When Hg at the Ga position in Ba-Sr-Ga-Al compound BaSr2Ga2Al3 (P6_3/mmc, no. 194) (site fraction 1/8) is calculated with optB88-vdW (remark: doubtful: it includes the strain energy of another functional's geometry), the substitutional energy is 0.16 eV.
When Ga at the Si position (site 1 of 2) in Ge3Si2C (P3m1, no. 156) (site fraction 1/18) is calculated with HSE (remark: doubtful: it includes the strain energy of another functional's geometry), the substitutional energy is 0.32 eV.
When Se substituting for S (next to 1 Sb) in a sheet of SbS2 (1 in 20) is calculated with r²SCAN+D4, the substitutional energy is 0.21 eV.
When Li at the Au position in Ti4AuC2As (P-6m2, no. 187) (site fraction 1/4) is calculated with vdW-DF-cx (remark: doubtful: it includes the strain energy of another functional's geometry), the substitutional energy is 1.12 eV.
We ran r²SCAN on In substituting for Ga (next to 4 Sb) in Ga4Al2AsSb5 (P1) (1 in 12) and found that its substitutional energy is 0.13 eV.
When Cl at the Te position (site 2 of 2) in Cd3Zn3S4Te2 (P3m1, no. 156) (site fraction 1/8) is calculated with rMS-RPBEl (remark: doubtful: it includes the strain energy of another functional's geometry), the substitutional energy is 0.66 eV.
We ran GGA-PBEsol on S at the Sb position (next to 2 Ga and 2 In) in InGa4P2Sb3 (Cm, no. 8) (site fraction 1/9) and found that its substitutional energy is -0.49 eV.
We ran GGA-PBEsol on O at the F position (site 3 of 4) in NaVF4 (sodium vanadium fluoride) (P2_1/c, no. 14) (site fraction 1/32) and found that its substitutional energy is 0.12 eV.
We ran MACE-MPA-0 (machine-learned potential) on As at the N position (next to 1 Ge and 3 Si) in SnGe2Si3N8 (R-3m, no. 166) (site fraction 1/16) and found that its substitutional energy is 4.18 eV.
We ran HSE on Cd substituting for In in Nb4InGaB2 (P-6m2) (1 in 4) (remark: doubtful: it includes the strain energy of another functional's geometry) and found that its substitutional energy is 0.72 eV.
We ran HSE on Co at the Ir position (site 1 of 3) in La2TiIr4Ge3 (lanthanum titanium iridium germanide) (C222, no. 21) (site fraction 1/12) (remark: doubtful: it includes the strain energy of another functional's geometry) and found that its substitutional energy is 1.46 eV.
When Ni at the Cu position in Sc2Rh5CuB2 (scandium rhodium copper boride) (P4/mbm, no. 127) (site fraction 1/4) is calculated with GGA-PBEsol, the substitutional energy is 0.29 eV.
We ran rVV10 on As at the S position (site 6 of 6) in TaSn4S6Se4 (P3m1, no. 156) (site fraction 1/18) and found that its substitutional energy is 1.72 eV.
We ran GGA-PBEsol on Sn at the Al position in Au-Ag-Al compound Au8Ag3Al2 (Cmmm, no. 65) (site fraction 1/4) and found that its substitutional energy is 1.18 eV.
We ran HSE on Li at the Si position (next to 8 Mo and 2 Si) in Mo5Si3 (molybdenum silicide) (C2/c, no. 15) (site fraction 1/12) and found that its substitutional energy is 1.76 eV.
When S at the Cl position (site 2 of 2) in Na2AgPbCl6 (sodium silver lead chloride) (R3, no. 146) (site fraction 1/24) is calculated with GGA-PBEsol, the substitutional energy is 2.13 eV.